First-principles data

With DFT (LDA), we obtain for Al3Co3Nb2TaLi3 (P1, triclinic) (remark: doubtful: it includes the strain energy of another functional's geometry) an E_rel (reference: Imm2 ordering, 100% unlike pairs) of 171.8 meV atom⁻¹.